r2SCAN run on W2TiVO8 (space group P2/m), neutral O vacancy (next to 2 V and 1 W), 24-atom cell (remark: not the ground state) finished: mean radial shift ⟨Δr⟩ of the defect's first neighbours (negative if inward) = -0.232 angstrom, maximum displacement of a host atom from its unrelaxed position = 0.441 angstrom
r2SCAN+D3(BJ) run on HfTi4Te10 (space group P-3m1), neutral Ti vacancy (V_Ti) (site 1 of 2), supercell size: 45 atoms finished: mean radial shift ⟨Δr⟩ of the defect's first neighbours (negative if inward) = -0.100 angstrom, maximum displacement of a host atom from its unrelaxed position = 0.166 angstrom
r2SCAN run on Sc5CN4 (space group I4/m), neutral N vacancy, 30-atom cell finished: mean radial shift ⟨Δr⟩ of the defect's first neighbours (negative if inward) = 0.179 angstrom, maximum displacement of a host atom from its unrelaxed position = 0.199 angstrom
HSE06 run on Tl2PtCl5Br (space group I4mm), neutral Br vacancy (V_Br), supercell size: 36 atoms finished: mean radial shift ⟨Δr⟩ of the defect's first neighbours (negative if inward) = -0.074 angstrom, maximum displacement of a host atom from its unrelaxed position = 0.197 angstrom